bare Cu(111), reaction Ru(tmm)(CO)3 → Ru(tmm)(CO)2* + CO* (Ru(tmm)(CO)3 = tricarbonyl(trimethylenemethane)ruthenium) at a full inhibitor layer of butylphosphonic acid (bound by BuPO3H2 → PC4H10O3* + ½ H2; 5.4 per nm²), 1.48 nm² cell by r2SCAN+rVV10 (remark: a surface atom is drawn up, over an unknown barrier; an unconfirmed saddle; the inhibitors move aside, over an unknown barrier) -> partial charge of the reacting Cu atom at the transition state from Bader analysis 0.54 e, partial charge of the reacting Ru atom at the transition state from Bader analysis 0.69 e, partial charge of the reacting C atom at the transition state from Bader analysis 0.94 e